Computed values

r2SCAN ΔSCF on r2SCAN+rVV10 geometries gives a surface Ir atom (bonded to 9 Ir, and to Cl and Mo of the adsorbate; 1.1 Å below the adsorbate-free surface's top heavy atom) beside reacted MoCl5 (split into Cl4Mo (on Ir and O) and Cl (on Ir)) on Ir(111), with a quarter layer of O in fcc hollows (2×2) (coverage 0.98 per nm²) (remark: its lab check passed, but had no case like this; other products may be lower) a core-level Ir 4f7/2 binding energy (from the Fermi level, calibrated to one measured line) of 60.47 eV, a core-level Ir 4f7/2 binding-energy shift (relative to the substrate's own line) of -0.34 eV, an initial-state part of the Ir 4f7/2 shift (relative to the substrate's own line) of -0.37 eV and a final-state (screening) part of the Ir 4f7/2 shift (relative to the substrate's own line) of 0.03 eV.